When the vacancy-Y pair (v_O–Y_La) in A-La2O3 (charge -1, spin 1/2, on the O site with 6 La at a mean 2.73 Å, about C1 symmetry, nucleus: La with 7 O at 2.35 to 2.83 Å, 3.84 Å from the atom with the most spin) is calculated with PBEsol on HSE06 geometries (remark: this charge is never the stable one; the defect's images may have set the spin's place; the isotropic part lacks core polarization), the isotropic HFCC for lanthanum-139 is -2.25 MHz and the axial component T of the ¹³⁹La A-tensor (A∥ = a_iso + 2T) is 4.02 MHz.